| Formula | Space group | Case | Functional | Remark | ⟨v<sub>F</sub>⟩ [×10⁵ m/s] |
|---|---|---|---|---|---|
| cubic AgAuCd<sub>2</sub> | Fm-3m, #225 | DFT-r2SCAN optimised crystal structure | DFT-PBEsol | the lattice has imaginary phonons at 295 K in one or more functionals | 14.6 |
| 1T-nickel ditelluride | P-3m1, #164 | DFT-r2SCAN optimised crystal structure | DFT-r2SCAN | without dispersion, so weakly bound layers or chains may lie too far apart | 6.76 |
| orthorhombic YOsB<sub>2</sub> | Pnma, #62 | relaxed using the r2SCAN functional, b the shortest axis and c the longest | DFT-PBEsol | - | 2.24 |
| orthorhombic Sc<sub>3</sub>Ni<sub>2</sub>Si<sub>3</sub> | Cmcm, #63 | crystal structure from r²SCAN, cell edges a, b, c in order of increasing length | LAK | - | 4.04 |